First-principles data

rhombohedral ClCuFH (R3m), +2% biaxial strain in the (0001) plane, other dimensions held by PBE+D3(BJ) => effective mass of electrons 0.36 m₀
WMoSeTe3 (P3m1), -1.6% biaxial strain in the (0001) plane by rev-vdW-DF2 => a 3.422 Å, c 13.92 Å, calculated density 8.727 g cm⁻³, average nearest-neighbor distance 2.665 Å, shortest Te–neighbor distance in the first coordination shell 2.719 Å, longest Te–neighbour distance in the first coordination sphere 2.722 Å
tetragonal Co4Fe7Ni3 (P4/mmm), -2% uniaxial strain along [001] by DFT (PBE) => near-Fermi-level density of states (DOS, window half-width ≈ 0.4 eV) 0.955 states/eV per atom, spin polarization ratio near the Fermi energy -64.36 %, highest spin magnetic moment among all atomic sites 2.786 Bohr magnetons, strain-induced change in total energy 0.720 meV atom⁻¹, uniaxial tensile stress (negative in compression) -0.876 GPa
triclinic Ag2As2HgMgS6 (P1), +1.5% uniaxial strain along [100], other dimensions held by r2SCAN meta-GGA => average nearest-neighbor distance 2.354 Å, shortest S–neighbor distance in the first coordination shell 2.239 Å, longest S–neighbour distance in the first coordination sphere 2.912 Å
rhombohedral KSScTe (R3m), +1.5% uniaxial strain along [11-20], other dimensions held by MACE-MPA-0+D3(BJ) (machine-learned potential) => strain-induced change in total energy 1.425 meV atom⁻¹, uniaxial tensile stress (negative in compression) 1.127 GPa
trigonal lanthanum lutetium oxide (LaLuO3) (P3m1) by DFT (PBE) => mean atomic volume 14.6 Å³/atom
cubic MoNiSi (F-43m) by DFT (PBEsol) => near-Fermi-level density of states (DOS, window half-width ≈ 0.2 eV) 1.232 states/eV per atom, Fermi velocity averaged over the Fermi surface 2.114 10⁵ m/s, spin polarization ratio near the Fermi energy 13.82 %, highest spin magnetic moment among all atomic sites 0.643 Bohr magnetons
trigonal HgTe2Zn (P3m1) by PBE0 => theoretical VBM–CBM gap 1.44 eV
hexagonal MoNbS2Se2 (P-6m2) by PET-OMat-S (machine-learned potential) (remark: doubtful: it includes the strain energy of another functional's geometry) => formation energy from the elements -0.83 eV atom⁻¹
hexagonal Mo5N8W3 (P-6m2), -0.75% uniaxial strain along [0001] by r2SCAN meta-GGA => ⟨ε⊥⟩ 0.187 %
Al4PAs3 (P3m1) by HSE06@PBE => theoretical direct band gap 2.453 eV
monoclinic IrPd2Si4Ti (Pm), -1% biaxial strain in the (001) plane by DFT (PBEsol) => longest Ti–neighbour distance in the first coordination sphere 2.484 Å, perpendicular strain ε⊥ along the (001) normal 1.127 %
hexagonal Co3Cu (P-6m2), +1.12% shear strain between [1-100] and [0001] by DFT (PBE) => average nearest-neighbor distance 2.463 Å, shortest Cu–neighbor distance in the first coordination shell 2.499 Å, longest Cu–neighbour distance in the first coordination sphere 2.590 Å
In5GaN6 (P31m) by GFN1-xTB (tight binding) => Voigt–Reuss–Hill shear modulus 31.82 GPa, polycrystalline Young's modulus (Hill) 84.31 GPa, elastic stiffness constant C11 126.2 GPa, elastic stiffness constant C12 58.64 GPa, elastic stiffness constant C13 52.58 GPa, elastic stiffness constant C33 142.8 GPa
tetragonal Al4CoCu (P4/mmm) by revPBE => theoretical VBM–CBM gap 0.00 eV
cubic MnOsTi2 (Fm-3m), at 6 GPa by DFT (PBE) => net magnetization 0.11 μ_B/atom